Within optB88-vdW//rev-vdW-DF2, *Ru(CH₂CHCCH₂) → *Ru + *CH₂CHCCH₂ on Ru(101̄5) (remark: the same calculation in rev-vdW-DF2 missed its lab check) is found to have a forward activation barrier from the adsorbed reactant of 0.93 eV. the surface reaction MoCl₅_ads → MoCl₄_ads + Cl_ads on single-crystal Mo(110) was studied in optB88-vdW//rev-vdW-DF2 (remark: the same calculation in rev-vdW-DF2 missed its lab check; the path may rise further; it probably has a faster way to split; only an estimate, as no saddle converged; further bonds break past the saddle; the top lies below the separated reactants or products), where its forward activation barrier from the adsorbed reactant equals -0.07 eV and its TS energy vs. gas-phase reactant equals -6.24 eV.